First-principles data

| Compound | Symmetry | System | Functional | Result |
|---|---|---|---|---|
| ordered Ge0.625Si0.375 | Cm | -3% uniaxial strain along [010], other dimensions held | Tersoff (force field) | energy relative to the unstrained cell 10.14 meV/atom; uniaxial stress, positive in tension -5.060 GPa |
| WSeS | Cm | -1% biaxial strain in the (001) plane | PBE+D3(BJ) | energy relative to the unstrained cell 3.229 meV/atom; mean in-plane stress, positive in tension -2.712 GPa |
| HfSSe | P3m1 | +0.5% biaxial strain in the (0001) plane | DFT-LDA | energy relative to the unstrained cell 0.517 meV/atom; mean in-plane stress, positive in tension 0.802 GPa |
| FeSi-type MnSi | - | -1% biaxial strain in the (001) plane | PET-OMat-S (machine-learned potential) | energy relative to the unstrained cell 2.595 meV/atom; mean in-plane stress, positive in tension -3.673 GPa |